the reaction Ru(acac)3* → Ru(acac)2* + acac* on Ru(10-15) precovered with 5.9 O per nm², 1.69 nm² cell, acac: acetylacetonate
functional: harmonic transition-state theory on RPBE//rev-vdW-DF2
remark: the layer rearranges into a higher form than its reference, and a lower one may exist; the search may have missed a lower arrangement of the layer; may be too fast, as any rise to the separated fragments isn't counted
log10 of the reaction probability per collision from the gas (300 °C, if the layer doesn't block it): -28.4